## (100) surface of β-ZrF₄ with one ZrF₄ unit added, ligand transfer F* + Si(CH3)4 → CH3* + SiF(CH3)3, which hands CH3 to the added Zr atom (originally bonded to 6 F), 1.54 nm² slab cell
r2SCAN+rVV10 results
C-Zr separation at the saddle point (bond formed in the reaction): 2.32 Å
Si-F separation at the saddle point (bond formed in the reaction): 1.95 Å
Si-C separation at the saddle point (bond broken in the reaction): 2.46 Å
F-Zr separation at the saddle point (bond broken in the reaction): 2.03 Å
lower bound on the imaginary-mode wavenumber of the transition state: 208 cm^-1